Simulation summary

DFT-LDA run on w-AlN with 2.08% P on the anion sublattice, Al₄₈PN₄₇ supercell, zero stress (remark: not checked against measurements) finished: cell parameter a = 3.104 angstrom, c = 4.971 angstrom
optB88-vdW//rev-vdW-DF2 run on BH₂F on Ru(0001) (remark: the same calculation in rev-vdW-DF2 missed its lab check; a bond is so stretched that an adsorbate may be little more than its pieces) finished: adsorption energy E_ads (negative = bound) = -1.99 eV, formation energy relative to BH₃(g), HF(g) and H₂(g) = -3.45 eV
ωB97M-V//ωB97X-D3(BJ) run on the gas-phase oxidative addition Mo(CH2CHCH2)Cp(CO) + SiH2Cl2 → MoH(CH2CHCH2)(SiHCl2)Cp(CO) (remark: this method missed its lab check on transition metals' reaction enthalpies) finished: enthalpy of reaction at 298 K = -151.9 kJ/mol, reaction Gibbs free energy (T = 100 °C, p = 1 bar) = -81.1 kJ/mol, reaction Gibbs free energy (T = 200 °C, p = 1 bar) = -61.5 kJ/mol, reaction Gibbs free energy (T = 300 °C, p = 1 bar) = -42.0 kJ/mol, reaction Gibbs free energy (T = 400 °C, p = 1 bar) = -22.6 kJ/mol
r²SCAN+rVV10 run on m-HfO₂(-111), initially bare, θ(HF) = 5.3 nm⁻², lateral cell area of 1.31 nm² (remark: a rebuilt layer, which a real surface needn't reach; from a provisional projection) finished: mean ICOHP of the intact Hf–O back bonds before modification, for surface Hf bonded to 1 F of the added atoms = -4.41 eV, mean ICOHP of the intact Hf–O back bonds after modification, for surface Hf bonded to 1 added F = -4.48 eV